Simulation summary

Q: What does AM05 give for Rb2LaOsO6 (space group Fm-3m)?
A: The N(E) within ~0.4 eV of EF is 0.430 states/eV per atom.

Task: estimate the DFT-r2SCAN result for a neutral Sn_Ir center in trigonal Sc3Ir2NiSn3 (space group P31m, No. 157) (27-atom cell).
Answer: N(E) within ~0.4 eV of EF 0.336 states/eV per atom

Task: estimate the DFT-PBEsol result for trigonal Ti3Ta3V2C4 (space group P3m1, No. 156).
Answer: N(E) within ~0.4 eV of EF 0.709 states/eV per atom, degree of spin polarisation around EF 11.45 % and maximum atom-resolved spin moment 1.298 μ_B

Task: estimate the r²SCAN+SOC result for a neutral Hf vacancy (14-fold site) in Hf5Zn3 (space group P4/mmm) (32-atom cell).
Answer: N(E) within ~0.4 eV of EF 0.669 states/eV per atom

Task: estimate the DFT-r2SCAN result for a Nb_Pd center in hexagonal TiPdGe (space group P-62m, No. 189) (11.1% Nb).
Answer: N(E) within ~0.4 eV of EF 0.558 states/eV per atom

Q: What does HSE12 give for Al substituting for Pt in L12 MnPt3 (space group Pm-3m) (1 in 24)?
A: The N(E) within ~0.4 eV of EF is 0.387 states/eV per atom, the degree of spin polarisation around EF is 5.85 % and the maximum atom-resolved spin moment is 4.405 μ_B.

Task: estimate the N12 result for an Al_Si center (site 3 of 3) in tetragonal NbSi7C8 (space group P-4m2, No. 115) (1 in 14).
Answer: N(E) within ~0.4 eV of EF 0.212 states/eV per atom

Q: What does TM give for trigonal Cu9Co2Sb (space group P-3m1, No. 164) (remark: not the ground state; doubtful)?
A: The N(E) within ~0.4 eV of EF is 0.503 states/eV per atom.

Q: What does DFT-PBEsol give for orthorhombic Ca2PdPt5Al4 (space group Cmmm, No. 65) (remark: doubtful)?
A: The N(E) within ~0.4 eV of EF is 0.266 states/eV per atom.

Q: What does DFT-PBEsol give for a Cu_Al center in beta-nickel monoaluminide (1 in 16)?
A: The N(E) within ~0.4 eV of EF is 0.469 states/eV per atom.

Task: estimate the DFT-r2SCAN result for C substituting for N (site 1 of 2) in In3N2As (space group P3m1) (1 in 8).
Answer: N(E) within ~0.4 eV of EF 0.109 states/eV per atom

Task: estimate the DFT-HSE06 result for a neutral V_Y center in cubic Y3GaO (space group Pm-3m, No. 221) (40-atom cell).
Answer: N(E) within ~0.4 eV of EF 0.477 states/eV per atom